Calculated properties

## Sn2GeSi (#156)
LAK results
remark: without LO-TO splitting
top zone-centre optical mode: 336 cm⁻¹

## Ge2HfN4 (#9), +0.5% (100) biaxial strain
DFT-PBEsol results
volume: 11.8 Å³/atom

## Sn3TeSSe4 (Cm)
DFT-PBEsol results
remark: doubtful
directionally averaged hole effective mass (harmonic mean): 0.484 m_0

## VWHf2O8 (#65), +2% (100) biaxial strain
CHGNet 0.3.0 (machine-learned potential) results
E_strain: 10.55 meV atom⁻¹
average of the two in-plane principal stresses (tension taken as positive): 6.990 GPa

## Ge2Si (I-4m2), +2% biaxial strain in the (110) plane, other dimensions held
DFT (r2SCAN) results
theoretical lowest direct bandgap: 0.709 eV

## TiSnPb2O6 (#123)
DFT-PBE results
theoretical density: 8.506 g/cm³
avg. NN distance rNN: 2.164 Å
lattice constant a: 5.706 Å
c: 4.059 Å
average of the 6 shortest interatomic distances from the Sn site: 2.053 Å

## InScO3 (#155)
SevenNet-0 (machine-learned potential) results
volume: 12.7 Å³/atom

## Ru4PdNi3Si4 (Pm), +1% uniaxial strain along [010]
DFT (r2SCAN) results
volume: 12.4 Å³/atom

## Ba2Mn2O5 (Ima2)
PBE+U results
lattice constant a: 16.73 Å
unit cell dimension b: 5.778 Å
c: 5.777 Å

## CaSrZr2O6 (P4/mmm)
rigid-ion Morse (force field) results
G_VRH: 98.65 GPa
VRH Young's modulus: 251.0 GPa
elastic stiffness c11: 414.9 GPa
elastic stiffness c12: 68.58 GPa
elastic stiffness c13: 67.54 GPa
elastic stiffness c33: 415.5 GPa

## ZrCu (#221), -1% uniaxial deformation along [110]
DFT (r2SCAN) results
theoretical density: 7.464 g/cm³
avg. NN distance rNN: 2.812 Å
minimum first-shell coordination distance d_min of Zr: 2.812 Å
maximum distance from Zr to its first-shell neighbors: 2.824 Å
⟨ε⊥⟩: 0.432 %
experiment: unstrained ZrCu (amorphous): density = 7.3 g/cm³

## cubic Sn3Y
DFT (r2SCAN) results
average Fermi velocity: 7.611 10⁵ m/s

## SnZrSe3Te, nanosheet, biaxial in-plane strain ε = -1.5%
DFT-PBEsol results
remark: without LO-TO splitting
top zone-centre optical mode: 251 cm⁻¹

## Ga2InAsSb2 (#8), +2.4% uniaxial deformation along [100]
DFT-PBEsol results
volume: 28.8 Å³/atom

## MgZn6Se7 (R3m), +0.8% biaxial strain in the (0001) plane
DFT-PBE results
electron effective mass: 0.10 m_0

## Zr3Si3N8 (#146), -4.5% biaxial strain in (0001), no Poisson relaxation
DFT-PBEsol results
electron effective mass: 1.16 m_0

## SnSi4C5 (#44), -4.5% biaxial strain in (001), no Poisson relaxation
DFT-PBE results
theoretical band gap: 0.46 eV

## RhPbSrO4 (#107)
MACE-MPA-0 (machine-learned potential) results
lowest optical phonon frequency at Γ (imaginary shown as negative): -58.07 cm⁻¹

## WNb4Si5 (#166)
DFT-PBE results
volume: 16.8 Å³/atom

## SnHfSr2O6 (#225), external pressure of 6 GPa
DFT-PBEsol results
volume: 13.1 Å³/atom

## Cd3SeTe2 (#186)
WC results
theoretical lowest direct bandgap: 0.156 eV

## MgNaP (#186), +2.25% (0001) biaxial strain
PET-MAD-S 1.6 (machine-learned potential) results
volume: 25.9 Å³/atom

## Nb3Zr (#10)
MACE-MPA-0 (machine-learned potential) results
remark: without LO-TO splitting
top zone-centre optical mode: 156 cm⁻¹

## Mg4SeTe3 (#156)
RPBE results
volume: 34.2 Å³/atom